Simulation summary

We ran rev-vdW-DF2//r2SCAN+rVV10 on the etch step *Ti + *OH + HBr(g) → *Ti-Br + H2O(g) (HBr turning OH into H2O, with its Br going to Ti; once the site has reacted with 1 HBr) on tetragonal SrTiO3(001) (clean, TiO2-terminated) (1.21 nm² slab cell) (remark: not checked against measurements; a barrierless path may exist; the reference surface relaxed to a lower form) and found that its activation barrier (from the adsorbed state) is 0.17 eV, its transition-state energy (relative to the separated reactants) is -0.41 eV, its reverse barrier (from the adsorbed products) is 0.55 eV and its overall barrier (largest rise from any state to a later one, desorption included) is 0.73 eV. We ran HSE06 ΔSCF on r2SCAN geometries on an arsenic–nitrogen defect pair (As_Si–N_i) in Si-I (charge 0, atom: As with 4 Si at 2.38 to 2.76 Å, part of the defect) (remark: such values missed their lab check; one k-point can split like atoms by about 0.3 eV) and found that its core-level As 3d binding-energy shift (relative to As on Si's site at charge +1) is -1.08 eV. We ran PBE0-D3(BJ) on gaseous Si(allyl)H3 and found that its shortest Si-C distance (centre to ligand) is 1.886 Å, its longest Si-C distance (centre to ligand) is 3.735 Å, its Si-H distance (centre to ligand) is 1.488 Å, its intrinsic atomic orbital charge on the central Si is 0.65 e and its Bader charge on the central Si is 2.71 e. We ran rev-vdW-DF2 on the surface reaction Ta(CH3OH)(CH3O)N* → Ta(CH3O)N* + CH3OH* on the N termination of ε-phase TaN(10-11) (remark: the barrier may be far too high, as the path may not begin at the reactant's lowest pose) and found that its Ta-O distance in the transition state (breaking bond) is 3.32 Å, its magnitude of the transition state's imaginary frequency (rigid slab) is 71 cm-1, its net Bader charge on the adsorbate in the transition state is 0.03 e and its zero-point correction to the forward barrier is -0.07 eV. When an O atom (bonded to 1 In, 2 Ga and 1 Zn; 2.84 Å from the defect) at interstitial H (charge -1; as H on metal; nearest metals Zn at 1.7 Å, In at 2.0 Å, In at 2.6 Å, Zn at 3.0 Å and Ga at 3.1 Å) in amorphous In-Ga-Zn oxide (In:Ga:Zn = 1:2:1) is calculated with r2SCAN (remark: not checked against measurements; a learned potential made the glass; usually not the lowest form at this charge; without the cell's charged background, about 0.2 eV higher per unit of positive charge; with the core hole its sign may differ), the initial-state O 1s binding-energy shift (relative to its element's mean in the defect-free film) is -0.17 eV and the initial-state O 1s binding-energy shift (relative to the same atom without the defect) is -0.07 eV. We ran r2SCAN+rVV10 on a C atom (in C2H5Zn; bonded to 3 H and C) of reacted ZnEt2 (split into C2H5Zn (on Rh) and C2H5 (on Rh)) on clean (111) surface of rhodium (coverage = 1.01/nm2) (remark: other products may be lower) and found that its shortest bond length C-H is 1.09 Å, its longest bond length C-H is 1.10 Å, its bond length C-C is 1.52 Å and its height above the adsorbate-free surface's top heavy atom is 4.5 Å. We ran r2SCAN-D4//rev-vdW-DF2 on solid Ga(dmap)2Cl (P-1 phase, molecular solid, 2 formula units in each primitive cell) (remark: the same calculation in rev-vdW-DF2 missed its lab check on differences between like compounds; melting and decomposition are ignored; this method overstates metal-organics' vapor pressures, on average over tenfold) and found that its log10 of the vapor pressure in Pa (25 °C) is -1.3, its log10 of the vapor pressure in Pa (75 °C) is 1.3, its log10 of the vapor pressure in Pa (125 °C) is 3.2, its log10 of the vapor pressure in Pa (175 °C) is 4.6 and its sublimation temperature at a vapor pressure of 1 Torr is 369 K. We ran CCSD(T)//PBE0-D3(BJ) on the gas-phase reaction SiH2(NEt2)2 + HF → SiH2F(NEt2) + HNEt2 (remark: not checked against measurements; the barrier from the reactants' complex may be much higher) and found that its activation enthalpy at 298 K (one step, from separated reactants) is 13.3 kJ/mol.